crystal; symmetry; system; theory; result
ordered Sn0.25Si1.25Ge0.5C; Pm; point defect Va_Si^× (site 3 of 5), supercell of 24 atoms; DFT (PBEsol); density of electronic states g(E) within roughly 0.4 eV on either side of the Fermi level 0.124 states/eV per atom
InSn2; I4/mmm; -; TM; cell volume per atom 25.5 A^3/atom
ordered Cd0.2Hg0.4Zn0.4S; R3m; (11-20) surface plane, 4.0 Å slab; DFT (PBEsol); ionization potential 5.81 eV
BeCdSe2; I-42d; (110) surface plane, 8.0 Å slab; HSE06 hybrid DFT; γ_surf 0.38 J m-2